Formula, Symmetry, System, Theory, Atomic volume [Å³ per atom]
BaF6Sb, C2/m, -, DFT (r2SCAN), 25
Ba2Cu2F12Fe, P-1, -, DFT (r2SCAN), 13
CP2V4, P-62m, -, DFT (r2SCAN), 12
Hf2Fe12P7, P-6, -, DFT (r2SCAN), 12
Mg0.25Zn0.75O, P63mc, random solid solution, DFT (r2SCAN), 12
MoO0.057Se1.943, R3m, random solid solution, r2SCAN+rVV10, 20
Ti3.75Mn1.25Ge3, P63/mcm, random alloy, DFT (r2SCAN), 16
GeSe0.378Te0.622, R3m, random solid solution, r2SCAN+rVV10, 26